{"formula": "Ag2MoWTa4", "sg": "Amm2", "case": "constrained to the Ta4WMoRu2 lattice", "xc": "GGA-PBEsol", "electron-phonon coupling constant λ": 0.618, "electrons' mean free path at 300 K [nm]": 3.415}